DFT results

* polar orthorhombic (Pca21) Hf0.5Zr0.5O2 with S on 1.56% of the anion sites, stress-free, one quasi-random Hf16Zr16O63S cell, single domain, axis 1 the long one and 3 along the polarization as counted from fluorite: HSE06 (remark: not checked against measurements) piezoelectric coefficient d33 -2.1 pm/V, piezoelectric coefficient d31 -4.0 pm/V, piezoelectric coefficient d32 -2.1 pm/V, piezoelectric coefficient d15 -3.7 pm/V, piezoelectric coefficient d24 6.9 pm/V, effective thin-film piezoelectric constant d33,f, clamped in plane, along c -3.78 pm/V
* HfO2:(Sc,P) in the polar Pca2₁ phase, on 6.25% and 6.25% of cation sites respectively, stress-free, one quasi-random Hf28Sc2P2O64 cell, single domain, axis 1 the long one and 3 along the polarization as counted from fluorite: HSE06 (remark: not checked against measurements; uncertain, as one strain is very soft) piezoelectric coefficient d33 -2.5 pm/V, piezoelectric coefficient d31 -8.8 pm/V, piezoelectric coefficient d32 -2.1 pm/V, piezoelectric coefficient d15 -29.0 pm/V, piezoelectric coefficient d24 5.8 pm/V
* wz-ZnO:Na,B with 16.7% Na and 16.7% B as percentages of all cation sites, stress-free, one quasi-random Zn32Na8B8O48 cell, single domain: LDA (remark: the same calculation in r2SCAN+rVV10 missed its lab check) piezoelectric coefficient d33 13.7 pm/V, piezoelectric coefficient d31 -5.3 pm/V, piezoelectric coefficient d15 -11.1 pm/V, effective thin-film piezoelectric constant d33,f, clamped in plane, along c 8.65 pm/V
* wurtzite-structure ZnS with 41.7% of its cation sites occupied by Mg, stress-free, one quasi-random Zn28Mg20S48 cell, single domain: PBEsol (remark: not checked against measurements) piezoelectric coefficient d33 5.9 pm/V, piezoelectric coefficient d31 -3.0 pm/V, piezoelectric coefficient d15 -7.4 pm/V, effective thin-film piezoelectric constant d33,f, clamped in plane, along c 3.44 pm/V
* wurtzite Al0.67Sc0.33N with Hf on 8.33% of the cation sites and C on 8.33% of the anion sites, stress-free, one quasi-random Al28Sc16Hf4C4N44 cell, single domain: r²SCAN+rVV10 (remark: this method missed its lab check) piezoelectric coefficient d33 34.0 pm/V, piezoelectric coefficient d31 -11.7 pm/V, piezoelectric coefficient d15 -1.6 pm/V, effective thin-film piezoelectric constant d33,f, clamped in plane, along c 16.69 pm/V
* wurtzite Al0.67Sc0.33N with Ca on 8.33% of the cation sites and Ti on 8.33% of the cation sites, stress-free, one quasi-random Al24Sc16Ti4Ca4N48 cell, single domain: LDA (remark: the same calculation in r2SCAN+rVV10 missed its lab check; uncertain, as one strain is very soft; functionals disagree widely) piezoelectric coefficient d33 274.7 pm/V
* polar orthorhombic (Pca21) HfO2 with Gd on 12.5% of the cation sites and F on 6.25% of the anion sites, stress-free, one quasi-random Hf28Gd4O60F4 cell, single domain, axis 1 the long one and 3 along the polarization as counted from fluorite: r2SCAN (remark: not checked against measurements) piezoelectric coefficient d33 -1.6 pm/V, piezoelectric coefficient d31 -2.4 pm/V, piezoelectric coefficient d32 -1.5 pm/V, piezoelectric coefficient d15 -2.3 pm/V, piezoelectric coefficient d24 7.5 pm/V, effective thin-film piezoelectric constant d33,f, clamped in plane, along c -2.90 pm/V
* polar orthorhombic (Pca21) ZrO2 with Si on 3.12% of the cation sites and Ti on 3.12% of the cation sites, stress-free, one quasi-random Zr30SiTiO64 cell, single domain, axis 1 the long one and 3 along the polarization as counted from fluorite: r2SCAN (remark: not checked against measurements; the polar phase is strongly distorted; functionals disagree widely) piezoelectric coefficient d33 -2.9 pm/V, effective thin-film piezoelectric constant d33,f, clamped in plane, along c -4.59 pm/V